Calculated properties

Y4RuGa12 [Im-3m] by DFT (r2SCAN) => nearest-neighbour bond length d(Ru–Ga) 2.49 Å, nearest-neighbour Ga–Ga distance 2.79 Å, nearest-neighbour bond length d(Y–Ga) 3.03 Å
Zr2GdF11 [Ibam, no. 72] by DFT (r2SCAN) => net magnetization 0.50 μB per atom
Ca2SnO4 [Pbam], 119Sn Mössbauer spectrum by DFT (r2SCAN) => δIS (Sn, rel. to CaSnO3 or SnO2) 0.27 mm/s, quadrupole splitting (QS) at the Sn site 1.19 mm/s, main component Vzz of the EFG tensor at Sn -13.1 ×10²¹ V/m², EFG asymmetry parameter η at the Sn site 0.77
Fr2RbZnF6 [Fm-3m] by DFT (r2SCAN) => average Fr Bader charge 0.94 e, average Rb Bader charge 0.90 e, average Zn Bader charge 1.70 e, average F Bader charge -0.75 e
CdNi2Pr2 [P4/mbm, no. 127] by DFT (r2SCAN) => formation energy per atom -0.30 eV atom⁻¹
Zn2AuAg8 [C2/m, no. 12] by DFT (r2SCAN) => main component Vzz of the EFG tensor at Zn 0.32 ×10²¹ V/m², EFG asymmetry parameter η at the Zn site 0.57, size of the Zn NMR quadrupolar coupling CQ 0.947 MHz, highest ν_NQR(Zn) 0.269 MHz
marcasite FeS2 [Pnnm] by DFT (r2SCAN) => iron 3d occupation number per atom 6.9, normalized first moment of the occupied Fe 3d projected density of states about the VBM -1.48 eV, sulfur 3p occupation number per atom 4.3, normalized first moment of the occupied S 3p projected density of states about the VBM -4.76 eV
ordered ReTe1.5S0.5 [P-1, no. 2] by r²SCAN+rVV10 => computed minimum direct energy gap 0.84 eV, computed band-gap energy (incl. SOC) 0.50 eV
In2Zn9Y3 [Immm, no. 71] by DFT (r2SCAN) => Bader volume averaged over Y sites 16.5 Å^3, Bader volume averaged over Zn sites 18.6 Å^3, Bader volume averaged over In sites 23.1 Å^3
HgAgCa2F8 [P-1, no. 2] by hybrid DFT (HSE06) => computed bandgap 3.07 eV
Hf4MnRu3 [Pmmm] by DFT (r2SCAN) => modulus of rigidity 103 GPa, modulus of elasticity in tension 262 GPa, negative ratio of transverse to axial strain 0.28, D_calc 13.5 g/cc, hydrostatic bulk modulus 199 GPa, universal anisotropy index A^U 0.38
Cu3Na3Sb2 [R-3m, no. 166] by DFT (r2SCAN) => E_hull 46 meV atom⁻¹, cohesive energy Ec 2.77 eV atom⁻¹, D_calc 4.70 g/cc, formation energy with SOC -0.268 eV atom⁻¹
KBrO2F2 [Cmcm, no. 63] by DFT (r2SCAN) => E_hull 111 meV atom⁻¹, cohesive energy Ec 2.75 eV atom⁻¹, D_calc 2.64 g/cc
SrPd2Zn4 [P42/mnm] by DFT (r2SCAN) => Sr 4d PDOS at EF (states/eV/Sr atom) 0.37, Pd 4d PDOS at EF (states/eV/Pd atom) 0.14, Zn 3d PDOS at EF (states/eV/Zn atom) 0.006
Sn2PuNaCl8 [P-1, no. 2] by r²SCAN+rVV10 shifted to the HSE06 gap => absorption threshold for vertical transitions at α = 1 μm⁻¹ 4.45 eV, computed absorption threshold measured from the band-gap energy 1.15 eV, absorption threshold for vertical transitions at α = 10 μm⁻¹ 5.90 eV, direct absorption coefficient at 589 nm 0.00 per μm, ideal solar conversion efficiency of a 0.5 micron thick PV cell without phonon-assisted absorption 0.5 %
IrNiFeNb [Pmmm, no. 47] by DFT (r2SCAN) => bulk modulus 232 GPa